Within GGA-PBE, wurtzite InSb (remark: doubtful) is found to have a Hill-averaged shear modulus G_H of 17.88 GPa, a Young's modulus (Voigt–Reuss–Hill average) of 46.23 GPa, an elastic stiffness c11 of 62.17 GPa, an elastic stiffness c12 of 30.12 GPa, an elastic stiffness c13 of 18.40 GPa and an elastic stiffness c33 of 76.95 GPa. As measured, InSb (zincblende, F-43m) has a shear modulus of 24.2 GPa (isotropic polycrystal average) and a Young's modulus of 61.9 GPa (isotropic polycrystal average).